crystal; symmetry; theory; remark; energy of mixing from Ca2Nb2O7 and Ca2Ta2O7 in the C2/m structure [meV/atom]
Ca2TaNbO7; Cm; DFT-LDA; doubtful: it includes the strain energy of another functional's geometry; -0.037